## methylated amorphous SiO2 (a model of SiOCH), with 2.8 Si-CH3 and 1.4 OH per nm², reaction O-H* + Ru(chd)(CO)3 → O-Ru(CO)3(chd·H)* (Ru(chd)(CO)3 = tricarbonyl(1,3-cyclohexadiene)ruthenium) at a full inhibitor layer of butylphosphonic acid (bound by BuPO3H2 + OH* → PC4H10O3* + H2O; 0.7 per nm²), 1.45 nm² cell, gas at 10 Pa
transition-state theory on HSE06-D3(BJ)//r2SCAN+rVV10 results
remark: not checked against measurements; a higher saddle may lie on the way; an unconfirmed saddle; one patch of a glass that a learned potential made; the slab may have a lower form; with estimated vibrations
log10 of the rate constant of the reaction from the adsorbed state in s⁻¹ (250 °C): -19.7